DFT results

HSE06 run on bixbyite scandium oxide, boron hopping between interstitial positions, path: the lowest for long-range travel, charge +3 (remark: a rival form or path lies close; not checked against measurements) finished: ΔV_m (> 0 if the migration barrier rises under compression) = -2.0 Å3, rate of change of the diffusion barrier with equibiaxial tensile strain in the (001) plane, lowest value over orientations = -77 meV/%, biaxial strain sensitivity of the activation energy for migration, (001) plane, tension positive, signed maximum over orientations = 109 meV/%, (∂E_m/∂ε)_min over orientations, uniaxial stress along [110], tension positive = -38 meV/%, (∂E_m/∂ε)_max over orientations, uniaxial stress along [110], tension positive = 107 meV/%